Calculated properties

DFT-PBEsol predicts that rhombohedral ordered In0.25Ga0.75P (space group R3m, rhombohedral) (+2.4% biaxial strain in the (11-20) plane) has a mean atomic volume of 22.1 Å³ per atom.

DFT-PBE predicts that B1 CsBr has a mean atomic volume of 50.4 Å³ per atom.